Crystal	Space group	Case	Functional	Result
Cs2Cu2SnS4	Ibam	-	r2SCAN+rVV10	net moment 0.0 μB per atom
KNa2O4P	I-42m	-	r²SCAN	net moment 0.0 μB per atom
CsCu4As2	R-3m	-	r2SCAN+rVV10	volume 19 Å³ per atom
Cu5O12Ta4	C2/m	-	r²SCAN	shear modulus 34 GPa; Young's modulus 93 GPa
As2Ca8Ga2Se7	P-3m1	-	r2SCAN+rVV10	net moment 0.0 μB per atom
SrY11Zn2S10	C2/m	-	r²SCAN	net moment 0.0 μB per atom
Ba3HfSnSe4S3	P63	-	r2SCAN+rVV10	shear modulus 15 GPa; Young's modulus 40 GPa
Na2InGaGe4N8	Pc	(010) surface, against: water	r2SCAN+rVV10	semilocal ionisation energy 5.18 eV; semilocal electron affinity 3.21 eV
orthorhombic silicon disulfide	Ibam	Al-on-Si substitution (Al_Si)	the study of a defect (r2SCAN+rVV10, against HSE06's band edges)	defect's formation energy in mid-gap, under the growth that favours it 0.26 eV
In16PbS16Se7	Cmm2	-	HSEsol	theoretical band gap 1.9 eV
Hf2S6ScTl	P-31m	-	r²SCAN	net moment 0.0 μB per atom
NbNi2Ta3	Fd-3m	-	r²SCAN	density 13.38 g/cm³; energy above competing phases 196 meV/atom; cohesive energy 6.64 eV/atom; states at Fermi level 1.27 per eV per atom